Calculated properties

SevenNet-l3i5 (machine-learned potential) predicts that tetragonal YLuAu4O8 (No. 82) (remark: without LO-TO splitting) has a highest-frequency Γ mode without LO–TO splitting of 533 1/cm.
WC gives 9R-zinc monosulfide a C13 of 44.52 GPa, a C33 of 132.1 GPa, a C44 of 23.62 GPa, a Voigt-Reuss-Hill Poisson ratio ν_VRH of 0.321, a polycrystalline longitudinal sound velocity of 5.169 km/s and a transverse acoustic velocity v_T in polycrystalline form of 2.655 km/s. When ZnS (sphalerite, F-43m) is measured, the Poisson's ratio is 0.29 (CVD material), the longitudinal speed of sound is 5.36 km/s and the transverse speed of sound is 2.56 km/s.
DFT-LDA predicts that orthorhombic SrCaZnS3 (No. 63) (remark: doubtful: it includes the strain energy of another functional's geometry) has a ΔH_f of -1.78 eV/atom.
MACE-MPA-0+D3(BJ) (machine-learned potential) gives rhombohedral Ag3AsO3 (No. 161) (+1.5% equibiaxial strain in (0001), other strain components zero) a strain-induced change in total energy of 3.044 meV/atom and a mean in-plane stress σ_∥ (positive = tensile) of 2.164 GPa.
HSE06 hybrid DFT gives cubic Au3Sn (No. 225) an electronic density of states near the Fermi level (within about 0.2 eV) of 0.210 states/eV per atom and an average Fermi velocity of 11.61 10⁵ m/s.
r²SCAN+rVV10 gives Lu2FeGaC (P4/mmm) a ΔH_f of -0.43 eV/atom.
TM predicts that trigonal Zr3S5Se (No. 156) (remark: doubtful: it includes the strain energy of another functional's geometry) has a ΔH_f of -1.44 eV/atom.
r2SCAN meta-GGA predicts that monoclinic MnNiV2O7 (No. 5) (-3% uniaxial strain parallel to [001]) (remark: not the ground state) has a maximum site-projected spin moment of 4.167 μ_B, a strain-induced change in total energy of 3.943 meV/atom and a uniaxial stress σ (positive in tension) of -3.446 GPa.